First-principles data

According to r2SCAN+U, Mg14MnFeO16 (P4/mmm, tetragonal) has a mean Bader charge on magnesium atoms of 1.74 e, a mean Bader charge on manganese atoms of 1.46 e, a mean Bader charge on iron atoms of 1.39 e and a mean Bader charge on oxygen atoms of -1.70 e.

At the r2SCAN+rVV10 level, La6Ir2TeSe3 (C2/m, monoclinic) shows a mean Bader charge on lanthanum atoms of 1.56 e, a mean Bader charge on iridium atoms of -1.97 e, a mean Bader charge on tellurium atoms of -1.29 e and a mean Bader charge on selenium atoms of -1.37 e.

According to DFT (r2SCAN), pyrochlore Cd2Os2O7 has a mean Bader charge on cadmium atoms of 1.35 e, a mean Bader charge on osmium atoms of 2.42 e and a mean Bader charge on oxygen atoms of -1.08 e.

According to r2SCAN+U, LiFeP3O9 (P212121, orthorhombic) has a mean Bader charge on lithium atoms of 0.92 e, a mean Bader charge on iron atoms of 1.58 e, a mean Bader charge on phosphorus atoms of 3.88 e and a mean Bader charge on oxygen atoms of -1.57 e.

At the DFT (r2SCAN) level, Na5AlO4 (Pmmn, orthorhombic) shows a mean Bader charge on sodium atoms of 0.84 e, a mean Bader charge on aluminum atoms of 2.53 e and a mean Bader charge on oxygen atoms of -1.68 e.

According to DFT (r2SCAN), Mg3IrGa3 (C2/m, monoclinic) has a mean Bader charge on magnesium atoms of 1.55 e, a mean Bader charge on iridium atoms of -2.21 e and a mean Bader charge on gallium atoms of -0.81 e.

At the DFT (r2SCAN) level, Sr2AuZnSn2 (P-6m2, hexagonal) shows a mean Bader charge on strontium atoms of 1.43 e, a mean Bader charge on gold atoms of -1.14 e, a mean Bader charge on zinc atoms of -0.27 e and a mean Bader charge on tin atoms of -0.73 e.

According to DFT (r2SCAN), Pd2AuGa (P4/mmm, tetragonal) has a mean Bader charge on palladium atoms of -0.27 e, a mean Bader charge on gold atoms of -0.16 e and a mean Bader charge on gallium atoms of 0.69 e.

According to DFT (r2SCAN), Sc8Ag2In (C2/m, monoclinic) has a mean Bader charge on scandium atoms of 0.99 e, a mean Bader charge on silver atoms of -2.61 e and a mean Bader charge on indium atoms of -2.43 e.

At the DFT (r2SCAN) level, Ca6ZnGa (I4/mmm) shows a mean Bader charge on calcium atoms of 0.71 e, a mean Bader charge on zinc atoms of -1.94 e and a mean Bader charge on gallium atoms of -2.31 e.

According to DFT (r2SCAN), Ca2NiIrN2 (Pmmm, orthorhombic) has a mean Bader charge on calcium atoms of 1.46 e, a mean Bader charge on nickel atoms of 0.12 e, a mean Bader charge on iridium atoms of -0.18 e and a mean Bader charge on nitrogen atoms of -1.42 e.

According to r2SCAN+rVV10, CmTlPo2 (R-3m, rhombohedral) has a mean net Bader charge per curium atom of 1.55 e, a mean Bader charge on thallium atoms of 0.43 e and a mean Bader charge on polonium atoms of -0.99 e.

According to DFT (r2SCAN), ScCo3Ru3P4 (P-6m2, hexagonal) has a mean Bader charge on scandium atoms of 1.67 e, a mean Bader charge on cobalt atoms of 0.11 e, a mean Bader charge on ruthenium atoms of 0.03 e and a mean Bader charge on phosphorus atoms of -0.52 e.

At the r2SCAN+rVV10 level, SnAs4S7 (P21/m, monoclinic) shows a mean Bader charge on tin atoms of 1.13 e, a mean Bader charge on arsenic atoms of 0.89 e and a mean Bader charge on sulfur atoms of -0.67 e.

According to DFT (r2SCAN), LiMgIrO4 (Imma, orthorhombic) has a mean Bader charge on lithium atoms of 0.91 e, a mean Bader charge on magnesium atoms of 1.75 e, a mean Bader charge on iridium atoms of 2.00 e and a mean Bader charge on oxygen atoms of -1.17 e.

At the r2SCAN+rVV10 level, C12H20ClN5 (P-1, triclinic) shows a mean Bader charge on carbon atoms of 0.51 e, a mean Bader charge on hydrogen atoms of 0.03 e, a mean Bader charge on nitrogen atoms of -1.28 e and a mean Bader charge on chlorine atoms of -0.25 e.

According to DFT (r2SCAN), Ti5V8 (R-3m, rhombohedral) has a mean Bader charge on titanium atoms of 0.78 e and a mean Bader charge on vanadium atoms of -0.49 e.

According to DFT (r2SCAN), Na2PtH8 (C2/m) has a mean Bader charge on sodium atoms of 0.88 e, a mean Bader charge on platinum atoms of -0.01 e and a mean Bader charge on hydrogen atoms of -0.22 e.

At the DFT (r2SCAN) level, Ba3InTi2O9 (P-3m1, trigonal) shows a mean Bader charge on barium atoms of 1.59 e, a mean Bader charge on indium atoms of 1.98 e, a mean Bader charge on titanium atoms of 2.32 e and a mean Bader charge on oxygen atoms of -1.26 e.

According to DFT (r2SCAN), W3Pt11 (Amm2, orthorhombic) has a mean Bader charge on tungsten atoms of 1.44 e and a mean Bader charge on platinum atoms of -0.39 e.

According to DFT (r2SCAN), HfZrFe2Ir2Al2 (P-4m2) has a mean Bader charge on hafnium atoms of 1.65 e, a mean Bader charge on zirconium atoms of 1.64 e, a mean Bader charge on iron atoms of -0.62 e, a mean Bader charge on iridium atoms of -2.85 e and a mean Bader charge on aluminum atoms of 1.83 e.

At the DFT (r2SCAN) level, Y3WC3 (Cmcm, orthorhombic) shows a mean Bader charge on yttrium atoms of 1.78 e, a mean Bader charge on tungsten atoms of 0.63 e and a mean Bader charge on carbon atoms of -1.99 e.

At the r2SCAN+rVV10 level, Tl2BaNb2O7 (C2/m) shows a mean Bader charge on thallium atoms of 0.76 e, a mean Bader charge on barium atoms of 1.58 e, a mean Bader charge on niobium atoms of 2.82 e and a mean Bader charge on oxygen atoms of -1.25 e.

At the DFT (r2SCAN) level, Cr2Pd9Bi (P4/mmm, tetragonal) shows a mean Bader charge on chromium atoms of 1.01 e, a mean Bader charge on palladium atoms of -0.30 e and a mean Bader charge on bismuth atoms of 0.70 e.